Formula  Space group  Theory  Result
Tl6TeO12  R-3, rhombohedral  r2SCAN meta-GGA  tellurium 5p occupation number per atom 1.3; occupied Te 5p band center relative to the valence band maximum -4.75 eV; oxygen 2p occupation number per atom 4.9; occupied O 2p band center relative to the valence band maximum -2.07 eV
C13H13NO  P-1  r²SCAN+rVV10  modulus of the nitrogen nuclear quadrupole coupling e²Qq/h 4.19 MHz; highest nuclear quadrupole resonance frequency of nitrogen 3.43 MHz
intermetallic La2ZnSn  Fm-3m, cubic  r2SCAN meta-GGA  V/N 29 Å3/atom
CaGa2Se4 (calcium gallium selenide)  I422, tetragonal  r²SCAN+rVV10  modulus of the gallium nuclear quadrupole coupling e²Qq/h 5.84 MHz; highest nuclear quadrupole resonance frequency of gallium 3.15 MHz; main component V_zz of the EFG tensor at Se -21.2 ×10²¹ V/m²; electric field gradient asymmetry η at the selenium nucleus 0.39